LAK run on AlPt2SiSr (I-4m2, tetragonal) finished: enthalpy of formation = -0.98 eV/atom
hybrid DFT (HSE06) run on CdO (P3m1, trigonal) finished: computed energy band gap = 1.05 eV [observed: CdO (Fm-3m): optical gap = 2.3 eV]
hybrid DFT (HSE06) run on CdZn4Se4Te (R3m) finished: computed minimum direct band gap = 0.663 eV
BEEF-vdW run on Co2RuV (P4/mmm, tetragonal) finished: atomic volume = 11.9 A^3/atom
DFT (r2SCAN) run on WRu2VC4 (Pmm2) finished: atomic volume = 9.7 A^3/atom
SG4 run on cubic AlAs, ε_biax = -1.5% in the (001) plane finished: strain energy = 3.542 meV/atom, ⟨σ_∥⟩ (tension positive) = -1.661 GPa
DFT-PBEsol run on Mo3Ta2V (P4/mmm, tetragonal) finished: electronic DOS in a window of about ±0.2 eV centered on the Fermi energy = 0.672 states/eV per atom, G_Hill = 76.62 GPa, Young's modulus (Voigt–Reuss–Hill average) = 208.1 GPa, elastic stiffness coefficient c11 = 404.2 GPa, elastic stiffness coefficient c12 = 163.3 GPa, elastic stiffness coefficient c13 = 163.2 GPa
DFT (r2SCAN) run on Pb4SSe2Te (P4/mmm, tetragonal), ε_biax = +0.5% in the (001) plane finished: lowest zone-center optical phonon frequency (negative if imaginary) = -75.26 cm^-1
r²SCAN+D3(BJ) run on At4Cd4Cl3F (I-42m, tetragonal) finished: harmonic average of the effective mass of holes over crystal directions = 1.061 mₑ
vdW-DF2 run on Ca2In2S5 (P-3m1, trigonal), ε_biax = -0.8% in the (0001) plane finished: lowest zone-center optical phonon frequency (negative if imaginary) = 26.35 cm^-1
DFT-PBEsol run on BeS2Zn (P-4m2, tetragonal), under 1.5 GPa (remark: without LO-TO splitting) finished: highest optical phonon frequency at Γ = 579 cm^-1
DFT (r2SCAN) run on AsBaF (Cmcm, orthorhombic), ε_biax = -2% in the (001) plane (remark: doubtful) finished: electronic DOS in a window of about ±0.2 eV centered on the Fermi energy = 0.156 states/eV per atom